DFT results

With PBEsol + Boltzmann transport, we obtain for ScNi2Si2 (space group I4/mmm, No. 139) (remark: the same calculation in r2SCAN missed its lab check) a phonon-limited resistivity at 295 K (along a) of 19.7 μΩ cm, a phonon-limited resistivity at 295 K (along c) of 10.5 μΩ cm and a phonon-limited resistivity at 295 K (averaged over directions) of 15.3 μΩ cm.
With PBEsol + Boltzmann transport with electron-phonon scattering, we obtain for B2 NiAl (remark: the same calculation in r2SCAN missed its lab check) a phonon-limited resistivity at 295 K of 5.34 μΩ cm and an electron mean free path at 295 K, as ρλ over the phonon-limited resistivity of 13.6 nm.
Calculations on LiPdAl2 (space group Fm-3m, No. 225) with RPBE + Boltzmann transport with electron-phonon scattering (remark: the same calculation in r2SCAN missed its lab check) yield a phonon-limited resistivity at 295 K of 6.49 μΩ cm and an electron mean free path at 295 K, as ρλ over the phonon-limited resistivity of 17.0 nm.
Calculations on LiIrIn2 (space group Fm-3m, No. 225) with RPBE + Boltzmann transport (remark: the same calculation in r2SCAN missed its lab check) yield a phonon-limited resistivity at 295 K of 10.7 μΩ cm, a phonon-limited resistivity at 373 K of 13.7 μΩ cm and a phonon-limited resistivity at 673 K of 24.9 μΩ cm.
Calculations on Pt2Mo-type VNi2 (lattice constants ordered as a < b < c) with r2SCAN + Boltzmann transport with electron-phonon scattering (remark: this method missed its lab check) yield a phonon-limited resistivity at 295 K (along a) of 9.44 μΩ cm, a phonon-limited resistivity at 295 K (along b) of 13.2 μΩ cm, a phonon-limited resistivity at 295 K (along c) of 41.8 μΩ cm, a phonon-limited resistivity at 295 K (from the conductivity's mean over directions) of 14.6 μΩ cm and an electron mean free path at 295 K, as ρλ over the phonon-limited resistivity of 4.72 nm.
Calculations on Heusler LuCu2In (space group Fm-3m) with PBEsol + Boltzmann transport (remark: the same calculation in r2SCAN missed its lab check) yield a phonon-limited resistivity at 295 K of 13.8 μΩ cm, a phonon-limited resistivity at 373 K of 17.5 μΩ cm and a phonon-limited resistivity at 673 K of 31.0 μΩ cm.
With RPBE + Boltzmann transport with electron-phonon scattering, we obtain for PdAl2 (space group Fm-3m, No. 225) (remark: the same calculation in r2SCAN missed its lab check) a phonon-limited resistivity at 295 K of 6.76 μΩ cm and an electron mean free path at 295 K, as ρλ over the phonon-limited resistivity of 11.9 nm.
With PBEsol + Boltzmann transport, we obtain for rock-salt YS (space group Fm-3m) (remark: the same calculation in r2SCAN missed its lab check; the mean free path is too short for Boltzmann transport to be reliable) a phonon-limited resistivity at 295 K of 18.4 μΩ cm, a phonon-limited resistivity at 373 K of 23.6 μΩ cm and a phonon-limited resistivity at 673 K of 42.9 μΩ cm.
Calculations on L12 Cu3Au with r2SCAN + Boltzmann transport (remark: this method missed its lab check) yield a phonon-limited resistivity at 295 K of 3.09 μΩ cm, a phonon-limited resistivity at 373 K of 3.95 μΩ cm and a phonon-limited resistivity at 673 K of 7.17 μΩ cm.
Calculations on cubic CaAuBi with PBEsol + Boltzmann transport with electron-phonon scattering (remark: the same calculation in r2SCAN missed its lab check; without dispersion, so weakly bound layers or chains may lie too far apart) yield a phonon-limited resistivity at 295 K of 23.0 μΩ cm and an electron mean free path at 295 K, as ρλ over the phonon-limited resistivity of 30.2 nm.
Calculations on Al2CuMg (space group Cmcm, No. 63) with RPBE + Boltzmann transport (remark: the same calculation in r2SCAN missed its lab check) yield a phonon-limited resistivity at 295 K (along a) of 5.93 μΩ cm, a phonon-limited resistivity at 295 K (along b) of 9.12 μΩ cm, a phonon-limited resistivity at 295 K (along c) of 5.50 μΩ cm and a phonon-limited resistivity at 295 K (averaged over directions) of 6.52 μΩ cm.
Calculations on A15 Zr3Au with r2SCAN + Boltzmann transport with electron-phonon scattering (remark: this method missed its lab check) yield a phonon-limited resistivity at 295 K of 49.1 μΩ cm and an electron mean free path at 295 K, as ρλ over the phonon-limited resistivity of 2.79 nm.
Calculations on Al4Ca (space group I4/mmm, No. 139) with RPBE + Boltzmann transport (remark: the same calculation in r2SCAN missed its lab check) yield a phonon-limited resistivity at 295 K (along a) of 19.4 μΩ cm, a phonon-limited resistivity at 295 K (along c) of 53.1 μΩ cm and a phonon-limited resistivity at 295 K (averaged over directions) of 24.6 μΩ cm.
Calculations on VRh3 (space group Pm-3m, No. 221) with r2SCAN + Boltzmann transport with electron-phonon scattering (remark: this method missed its lab check) yield a phonon-limited resistivity at 295 K of 10.3 μΩ cm and an electron mean free path at 295 K, as ρλ over the phonon-limited resistivity of 9.01 nm.
Calculations on Nb2SnC MAX phase with RPBE + Boltzmann transport (remark: the same calculation in r2SCAN missed its lab check) yield a phonon-limited resistivity at 295 K (along a) of 13.6 μΩ cm, a phonon-limited resistivity at 295 K (along c) of 29.3 μΩ cm and a phonon-limited resistivity at 295 K (averaged over directions) of 16.6 μΩ cm.
Calculations on MgAg2Cd (space group Fm-3m, No. 225) with r2SCAN + SOC + Boltzmann transport (remark: the same calculation in r2SCAN missed its lab check) yield a phonon-limited resistivity at 295 K of 4.49 μΩ cm, a phonon-limited resistivity at 373 K of 5.72 μΩ cm and a phonon-limited resistivity at 673 K of 10.4 μΩ cm.
Calculations on Sc3GaC (space group Pm-3m, No. 221) with r2SCAN + Boltzmann transport with electron-phonon scattering (remark: this method missed its lab check; its Fermi surface is small, so slight doping could change this greatly) yield a phonon-limited resistivity at 295 K of 40.6 μΩ cm and an electron mean free path at 295 K, as ρλ over the phonon-limited resistivity of 61.8 nm.
With r2SCAN + SOC + Boltzmann transport, we obtain for B2 ScAg (space group Pm-3m) (remark: the same calculation in r2SCAN missed its lab check) a phonon-limited resistivity at 295 K of 20.2 μΩ cm, a phonon-limited resistivity at 373 K of 25.7 μΩ cm and a phonon-limited resistivity at 673 K of 46.6 μΩ cm.
Calculations on TiBe (space group Pm-3m) with PBEsol + Boltzmann transport with electron-phonon scattering (remark: the same calculation in r2SCAN missed its lab check) yield a phonon-limited resistivity at 295 K of 23.4 μΩ cm and an electron mean free path at 295 K, as ρλ over the phonon-limited resistivity of 14.3 nm.
Calculations on MgAl2 (space group I4_1/amd, No. 141) with r2SCAN + Boltzmann transport (remark: this method missed its lab check) yield a phonon-limited resistivity at 295 K (along a) of 5.37 μΩ cm, a phonon-limited resistivity at 295 K (along c) of 6.41 μΩ cm and a phonon-limited resistivity at 295 K (averaged over directions) of 5.67 μΩ cm.
With r2SCAN + SOC + Boltzmann transport, we obtain for LuRh3B2 (space group P6/mmm, No. 191) (remark: the same calculation in r2SCAN missed its lab check; the mean free path is too short for Boltzmann transport to be reliable) a phonon-limited resistivity at 295 K (along a) of 90.4 μΩ cm, a phonon-limited resistivity at 295 K (along c) of 15.8 μΩ cm and a phonon-limited resistivity at 295 K (averaged over directions) of 35.1 μΩ cm.
Calculations on Ti2Ag (space group I4/mmm, No. 139) with RPBE + Boltzmann transport with electron-phonon scattering (remark: the same calculation in r2SCAN missed its lab check) yield a phonon-limited resistivity at 295 K (along a) of 30.1 μΩ cm, a phonon-limited resistivity at 295 K (along c) of 20.7 μΩ cm, a phonon-limited resistivity at 295 K (from the conductivity's mean over directions) of 26.1 μΩ cm and an electron mean free path at 295 K, as ρλ over the phonon-limited resistivity of 5.46 nm.
With RPBE + Boltzmann transport, we obtain for Heusler Cu2HfAl (space group Fm-3m) (remark: the same calculation in r2SCAN missed its lab check) a phonon-limited resistivity at 295 K of 13.5 μΩ cm, a phonon-limited resistivity at 373 K of 17.3 μΩ cm and a phonon-limited resistivity at 673 K of 31.5 μΩ cm.
With r2SCAN + Boltzmann transport with electron-phonon scattering, we obtain for LuSi (space group Cmcm, No. 63) (c < a < b setting) (remark: this method missed its lab check) a phonon-limited resistivity at 295 K (along a) of 51.0 μΩ cm, a phonon-limited resistivity at 295 K (along b) of 30.6 μΩ cm, a phonon-limited resistivity at 295 K (along c) of 9.27 μΩ cm, a phonon-limited resistivity at 295 K (from the conductivity's mean over directions) of 18.7 μΩ cm and an electron mean free path at 295 K, as ρλ over the phonon-limited resistivity of 9.11 nm.